formula & case & theory & remark & O 1s BE (vs. E$_{vac}$ of the adsorbate-free surface, one-point calibration to experiment) [eV] & O 1s CLS relative to the substrate component [eV] & initial-state contribution to the O 1s core-level shift relative to the substrate peak [eV] & final-state (screening) contribution to the O 1s binding energy shift from the substrate line [eV] \\
\hline
hydroxylated m-HfO$_{2}$($\bar{1}$11) slab with 2.3 singly coordinated and 2.3 bridge-bonded OH groups per nm² of surface & surface O atom (bonded to 3 Hf, and to Hf of the adsorbate; 1.2 Å below the adsorbate-free surface's top heavy atom) beside intact adsorbed Hf(OiPr)4, 0.57 nm⁻² coverage & r²SCAN ΔSCF on r²SCAN+rVV10 geometries & its lab check passed, but had no case like this & 535.05 & -0.16 & -0.20 & 0.04 \\